DFT results

[DFT-HSE06] LiSbS2 (Pnma), at 3 GPa: volume = 20.4 Å³/atom
[RPA@r2SCAN] Ta3CoNi2Si3 (#156): formation energy = -0.13 eV/atom
[DFT-PBEsol] wolframite-type InVO4 (P2/c), +1% biaxial strain in the (100) plane: hole mass (harmonic mean over directions) = 1.122 m_e, energy relative to the unstrained cell = 1.423 meV/atom, mean in-plane stress, positive in tension = 2.330 GPa
[LDA (VWN)] Ba2BiPO6 (#225) (remark: doubtful): hole mass (harmonic mean over directions) = 1.053 m_e
[PET-OMat-S (machine-learned potential)] Li2MgCoN2 (#160) (remark: not the ground state): formation energy = -0.31 eV/atom
[DFT-r2SCAN] CmO2 (Fm-3m): Poisson's ratio (Hill average) = 0.353, longitudinal speed of sound in a polycrystal = 4.633 km/s, transverse speed of sound in a polycrystal = 2.207 km/s, elastic Debye temperature = 312.8 K
[DFT-r2SCAN] Ru4IrRh3Co6 (#6): volume = 12.8 Å³/atom
[DFT-r2SCAN] Al7P6Sb (#8), -0.75% uniaxial strain along [010]: longest distance from P to its first shell of neighbours = 2.396 Å, mean transverse strain = 0.183 %
[DFT-PBEsol] MoTlOF2 (#74), Imma order: formation energy = -1.65 eV/atom
[rVV10] C4H9N5 (#15), -0.5% biaxial strain in the (001) plane: energy relative to the unstrained cell = 0.056 meV/atom, mean in-plane stress, positive in tension = -0.224 GPa
[DFT-r2SCAN] BaSr3Zr4O12 (#38): calculated smallest direct gap = 4.056 eV
[MACE-MPA-0 (machine-learned potential)] Ag2InGaSeTe3 (#8), Cm order with 50% unlike pairs: volume = 31.9 Å³/atom